Simulation summary

Calculations on Al-substituted polar orthorhombic HfO₂ with Al on 12.5% of cation sites and 3.12% of the O sites vacant to compensate it ((001) epitaxial film, 0% biaxial strain, alloy modeled by one Hf₂₈Al₄O₆₂ SQS) with r²SCAN+rVV10 (remark: a more distorted form of the stress-free polar phase is lower) yield a CN_eff(Al) of 5.0, a mean bond length around Al of 1.887 Å, a CN_eff(Hf) of 6.3, a mean bond length around Hf of 2.113 Å, a CN_eff(O) of 3.1 and a mean bond length around O of 2.078 Å.

Calculations on an O atom (bonded to 1 In and 2 Zn; to 1 In, 1 Ga and 2 Zn without the defect; 3.22 Å from the defect) at interstitial H (charge -1; as a hydroxyl; nearest metals Zn at 2.3 Å, Ga at 2.5 Å, Zn at 2.6 Å, In at 2.8 Å and Zn at 2.9 Å) in amorphous In-Ga-Zn oxide (In:Ga:Zn = 4:2:3) with HSE06 on r²SCAN geometries (remark: such values missed their lab check; a learned potential made the glass; it may ionize in a larger cell; metals trap two of the electrons, and in HSE06 such forms are almost never as stable as charge +1; includes a lasting rearrangement of the glass) yield a ¹⁷O quadrupole coupling C_Q (eQV_zz/h) of 4.74 MHz.

With ωB97M-V//ωB97X-D3(BJ), we obtain for the dissociative attachment process e + ReO₂ → O + ReO⁻ in the gas phase (remark: not checked against measurements) a 0 K thermochemical threshold energy of 4.93 eV.

Calculations on an interstitial platinum atom in c-Si (charge +1, spin 1/2, about C2h symmetry, nucleus: Si with 4 Si at 2.34 to 2.36 Å, 2.34 Å from the atom with the most spin, mean of 2 alike) with DD-PBE0 on HSE06 geometries (remark: probably depends on the cell's size) yield a spin density integrated over the atom's Voronoi cell of 0.006 electrons.

With ωB97M-V without VV10//ωB97X-D3(BJ), we obtain for gaseous Zr(OEt)4 (name: tetraethoxozirconium) a dipole moment μ of 0.08 D.

Calculations on wurtzite Al₀.₆₇Sc₀.₃₃N with Zn on 4.17% of the cation sites and O on 4.17% of the anion sites (zero stress, one Al₃₀Sc₁₆Zn₂N₄₆O₂ special quasirandom structure (SQS)) with DFT-LDA yield a longitudinal wave velocity along the c axis at constant electric displacement of 8.32 km s⁻¹.

With harmonic transition-state theory on RPBE//rev-vdW-DF2, we obtain for the reaction Ni(tmeda)(CH3)Cl* + H* → Ni(tmeda)Cl* + CH4* on Al/Ni-terminated NiAl(110) (tmeda: tetramethylethylenediamine) (remark: a bond is so stretched that an adsorbate may be little more than its pieces; a lower minimum lies just before the saddle) a lg(k_f/s⁻¹) at 200 °C, site-normalised, unit coverages of 10.3, a lg(k_f/s⁻¹) at 300 °C, site-normalised, unit coverages of 10.7 and a lg(k_f/s⁻¹) at 400 °C, site-normalised, unit coverages of 11.0.

Calculations on diffusion of the Cu_Ca-V_Ca complex in CaF₂ (Fm-3m) (path: the lowest for long-range travel, charge -2) with r²SCAN (remark: a rival form or path lies close; not checked against measurements) yield a volume of migration, defined as +∂E_m/∂p of 10.3 Å3.

Calculations on the reaction TaCp(CO)3* → Ta(CO)3* + (Cp)* on Si-terminated TaSi2(10-12) with harmonic transition-state theory on r²SCAN+rVV10//rev-vdW-DF2 (remark: the same calculation in rev-vdW-DF2 missed its lab check on barriers; the surface itself rearranges; the barrier may be far too high, as the path may not begin at the reactant's lowest pose; no saddle was found on the path) yield a log10 k_f(200 °C) in s⁻¹ of -3.9, a log10 k_f(300 °C) in s⁻¹ of -0.6, a log10 k_f(400 °C) in s⁻¹ of 1.7 and a log₁₀(k_−1/s⁻¹), reverse step, per site with θ = 1 for each reacting adsorbate, T = 300 °C of 1.7.

With LAK on r²SCAN geometries, we obtain for a Ga atom (bonded to 4 O; 3.49 Å from the defect) at an O vacancy (charge 0; the missing O was bonded to 1 In, 1 Ga and 2 Zn; nearest metals Ga at 1.4 Å, Zn at 1.4 Å, In at 2.5 Å, Zn at 2.7 Å and Zn at 3.4 Å) in amorphous In-Ga-Zn-O (In:Ga:Zn = 1:3:2) (remark: such values missed their lab check; a learned potential made the glass) a ⁷¹Ga C_Q of -12.4 MHz.

With r²SCAN-D4//ωB97X-D3(BJ), we obtain for the electron-induced dipolar dissociation of gaseous BiBr₂ into Br⁻ and BiBr⁺ (remark: not checked against measurements) a 0 K thermochemical threshold energy of 7.13 eV.

With PBEsol ΔSCF on r²SCAN+rVV10 geometries, we obtain for a surface Ta atom (bonded to 5 N, and to O of the adsorbate; 0.7 Å below the adsorbate-free surface's top heavy atom; one of 2 alike) beside intact adsorbed Mo(CO)6 on distorted, bare (100) slab of cubic TaN (areal coverage of 0.65 per square nanometer) (remark: its lab check passed, but had no case like this; the thin slab distorts; the surface is metastable, as it has a lower form; the slab is probably too thin, so it may be 0.4 eV off) an E_B(Ta 4f7/2) − E_B(substrate Ta 4f7/2) of 0.02 eV.

Calculations on slip by 1/2[1-10] on the (111) plane in SiC (F-43m) (shuffle set, n = 2×10²⁰ cm⁻³) with LDA on r²SCAN geometries (remark: not checked against measurements) yield a γ_usf with in-plane atomic positions held fixed and relaxation along the plane normal of 3837 mJ/m².

Calculations on an interstitial carbon atom in NbSi₂ (P6₂22) with RPBE (remark: not checked against measurements) yield a defect formation energy relative to the lowest-energy C site at the Nb-rich limit where a native defect becomes spontaneous of 0.61 eV, a defect formation energy relative to the lowest-energy C site at the Si-rich limit where a native defect becomes spontaneous of 0.42 eV and a formation energy above that of the most favorable C site, for chemical potentials at the middle of their allowed range of 0.00 eV.

With harmonic transition-state theory on optB88-vdW//rev-vdW-DF2, we obtain for CH₃CCC(CH₃)O(ads) → CH₃CCCCH₃(ads) + O(ads) on RhAl(110) with mixed Al/Rh termination (remark: the same calculation in rev-vdW-DF2 missed its lab check on barriers) a log10 k_f(200 °C) in s⁻¹ of 2.5, a log10 k_f(300 °C) in s⁻¹ of 4.3, a log10 k_f(400 °C) in s⁻¹ of 5.5, a log₁₀(k_−1/s⁻¹), reverse step, per site with θ = 1 for each reacting adsorbate, T = 300 °C of 4.6 and a log10 of the reactive sticking probability at 300 °C of 0.0.

Calculations on the reaction B-C + H2O → B-OH + H-C of one molecule with one B-C bond in amorphous SiBCN with 8 at.% H (Si₂₈B₂₄N₅₄C₈H₁₀ model) (at one 1.42 Å bond picked for a low transition state, with the attacked B bonded to 1 N and 1 C, and the leaving C to 1 B and 2 Si at angles of 117° and 125° to the bond) with r²SCAN on r²SCAN+rVV10 geometries (remark: the same calculation in r2SCAN+rVV10 missed its lab check on reaction energies; the glass is a bond-switching model; this glass's gap and easiest reactions may be those of defects; the molecule splits at another bond first; the attacked bond doesn't fully break) yield an energy of the product minus that of the free molecule plus the empty glass of -1.94 eV.

Calculations on antimony replacing boron in cubic BN with G0W0 from r²SCAN + r²SCAN relaxation energies (remark: an unsure finite-size correction; the host's gap may be too narrow; not converged with the cell's size; not checked against measurements) yield a (+2/+1) CTL above the VBM of 4.31 eV.

With RPBE//rev-vdW-DF2, we obtain for CH₃CH(CH₃)NCHCHNC(CH₂)CH₃(ads) → CH₃CH(CH₃)NCHCHNC(CH)CH₃(ads) + H(ads) on CoAl(110) with mixed Al/Co termination (remark: not checked against measurements) a reaction energy relative to isolated adsorbed species, without coadsorbate interactions of -0.26 eV.

Calculations on Sr-substituted polar orthorhombic ZrO₂ with Sr on 3.12% of cation sites and 1.56% of the O sites vacant to compensate it (coherent with the (001) plane of the polar phase at -2% biaxial strain, in its own most stable orientation, one SQS supercell (Zr₃₁SrO₆₃)) with r²SCAN+rVV10 yield an average Bader charge per Sr atom of 1.59 e, an average Bader charge per Zr atom of 2.68 e and an average Bader charge per O atom of -1.34 e.

With r²SCAN, we obtain for an O atom (bonded to 2 In and 1 Ga; 2.97 Å from the defect) at interstitial H (charge -1; as H on metal; nearest metals Ga at 1.6 Å, Zn at 2.0 Å, Ga at 2.8 Å, In at 3.0 Å and Ga at 3.3 Å) in glassy InGaZnO₄ (remark: such values missed their lab check; a learned potential made the glass; usually not the lowest form at this charge; includes a lasting rearrangement of the glass) a ¹⁷O quadrupole coupling C_Q (eQV_zz/h) of 5.84 MHz and a η (EFG) of 0.45.

Calculations on the removal of one surface atom as Mo(g) on Mo(110) + 0.5 ML O (2×1, 3-fold hollow) + 7.2 F(ads) per nm² (1.12 nm² slab cell) with rev-vdW-DF2//r²SCAN+rVV10 (remark: not checked against measurements; a rebuilt layer, which a real surface needn't reach; an upper bound) yield a removal energy at the easiest site found, with any ligands taken from the surface of 7.65 eV.

With r²SCAN, we obtain for complex of one Ni atom on an Si site and one Si vacancy in Ni₂Si (Pnma) (remark: not checked against measurements; a lower path may exist; uses lower magnetic states in which it wasn't relaxed) a ΔV_m along a of 5.0 Å3, a ν_0 (Vineyard), a-axis hop of 18 THz and a magnitude of the imaginary frequency at the saddle point for migration along a of 5.1 THz.

With DD-r²SCAN, we obtain for a silicon-site vacancy in α-quartz SiO₂ (μ_tot(q = -2) = 0 μB, μ_tot(q = -3) = 1 μB) (remark: an unsure charge correction) a ΔQ in the one-dimensional configuration coordinate diagram (-2/-3) of 9.83 amu^½ Å and a maximum atomic displacement between charge states -2 and -3 of 1.51 Å.

Calculations on the etch step *Al + *OH + HF(g) + H2O(g) → *Al-F + H2O(g) + H2O(g) (HF turning OH into H2O, with H2O as the proton's relay) on amorphous Al2O3 with 7.2 OH per nm² (1.11 nm² cell) with rev-vdW-DF2//r²SCAN+rVV10 (remark: not checked against measurements; a better way to the gas may need less; a lower path may exist; one patch of a glass that a learned potential made; the surface is metastable, as it has a lower form) yield an effective activation energy E_a,eff (largest uphill climb from any state to a later one, desorption included) of 1.02 eV.

With r²SCAN ΔSCF on r²SCAN+rVV10 geometries, we obtain for a surface O atom (bonded to 3 In, and to Si of the adsorbate; 0.2 Å above the adsorbate-free surface's top heavy atom) beside reacted SiMe3Cl (split into C3H9Si (on O) and Cl (on In)) on bare bixbyite In2O3(111) (coverage 0.56 per nm²) (remark: its lab check passed, but had no case like this; other products may be lower) a binding energy E_b of the oxygen 1s level with respect to the vacuum level of the surface without adsorbates (calibrated to one measured line) of 535.90 eV, an E_B(O 1s) − E_B(substrate O 1s) of 0.96 eV, an initial-state term of ΔE_B(O 1s) relative to the substrate line of 0.43 eV and a final-state component of the O 1s CLS (referenced to the substrate line) of 0.53 eV.

With transition-state theory on r²SCAN+rVV10, we obtain for the reaction [C2H5O]* + MoCl5 → Cl* + [C2H5O]MoCl4 at a full inhibitor layer of ethanol (bound by EtOH + OH* → C2H5O* + H2O; 4.1 per nm²) on amorphous TiO₂ with 4.1×10¹⁴ OH/cm² (at a gas pressure of 10 Pa, in a 1.46 nm² simulation cell) (remark: not checked against measurements; from a constrained structure, not a true saddle; in the adsorbed product the ligand only bridges to the surface; one patch of a glass that a learned potential made; the constraint may raise the top; the products lie above the transition state; the separated products may be too high; with estimated vibrations) a lg(r_net / s⁻¹) per site, competing pathways excluded, T = 250 °C of 4.1.

With ωB97M(2)//PBE0-D3(BJ), we obtain for the gas-phase reaction Cr(CO)5(NMe3) → Cr(CO)4(NMe3) + CO (remark: this method missed its lab check) an enthalpy of bond dissociation at 298 K of 150.9 kJ/mol.

Calculations on a silicon dangling bond with three oxygen back bonds near the interface between SiO₂ and Si(001) (model 3) (3.6 Å into the amorphous SiO2 from interface 2, total charge 0, reaction: Si-H + HF → Si-F + H2) with HISS + transition-state theory with a kT/h prefactor (remark: one path at one site in one model; more than one step, with one saddle converged; not checked against measurements) yield a log10 k_f (k_f in s⁻¹, ZPE-corrected) at 125 °C of -9.0, a log10 k_f (k_f in s⁻¹, ZPE-corrected) at 400 °C of 0.2, a decadic logarithm of the ZPVE-corrected rate constant of the reverse reaction in s⁻¹ at 125 °C of -22.7 and a decadic logarithm of the ZPVE-corrected rate constant of the reverse reaction in s⁻¹ at 400 °C of -7.9.

With GGA-PBEsol, we obtain for the Σ5 (310)[001] symmetric tilt grain boundary in β-Sn (remark: not checked against measurements; a lower structure may exist; the work of separation may be too high; may not be converged; may depend on the cell's size; the boundary is a wide layer) a separation energy of 0.94 J/m^2.

With PBE0-D3(BJ)//ωB97X-D3(BJ), we obtain for the gas-phase dissociative ionization e⁻ + TiCl4(PMe3) → TiCl4⁺ + PMe3 + 2 e⁻ (remark: not checked against measurements) a 0 K thermochemical threshold energy of 12.10 eV.

With HSE06 ΔSCF on HSE06+D3(BJ) geometries, we obtain for an O atom (bonded to 4 Hf at 2.12 to 2.43 Å; 3.1 Å into the amorphous HfO2 from the interface) in a stack of amorphous HfO2 on monolayer MoS2 (remark: atoms' shifts narrowly missed their lab check; one small model of the interface) an E_B − ⟨E_B⟩ for O 1s (average taken inside the amorphous HfO₂) of 0.04 eV.

Calculations on O-site N at the (11-20) 180° domain boundary in R3c LiNbO₃ (Y-type wall, q = -1, defect at (0.875, 0.25, 0.625) in the rhombohedral cell of the paraelectric parent, 82 Å² of wall per defect) with r²SCAN+rVV10 yield a min. N bond length (most stable DW site) of 1.84 Å, a N Bader charge at the energetically favored wall site of -1.45 e, a distance from N to its nearest bonded neighbor in the preferred domain of 1.84 Å and an AIM charge of N (Bader partitioning) in the domain of lowest energy of -1.47 e.